HISS run on ordered Sc₄Al₀.₅In₀.₅SeS₂ in C2/m finished: computed E_gap = 0.00 eV
DFT (PBEsol) run on ScAgTe₂ in P4̄2₁m, (001) surface plane, 4.6 Å film finished: computed E_gap = 1.73 eV
HSE06 hybrid DFT run on ordered In₀.₅Ga₁.₅NSb in R3m, (112̄0) surface plane, 9.5 Å film finished: computed E_gap = 0.16 eV
HSE06 hybrid DFT run on Ni₄Co₃In₃ in P2/m finished: computed E_gap = 0.00 eV
r2SCAN meta-GGA run on Ru₂Ni₂Cu₃ in R3m, (112̄0) surface plane, 3.9 Å film finished: computed E_gap = 0.00 eV
HISS run on Ga5NP3As in R3m finished: computed E_gap = 0.00 eV
SOGGA run on CsScS2 in P63/mmc finished: computed E_gap = 1.57 eV
HSE06 hybrid DFT run on Ruddlesden–Popper Sr3Ti2O7 in I4/mmm finished: computed E_gap = 3.46 eV [measured: band gap = 3.2 eV (layered perovskite)]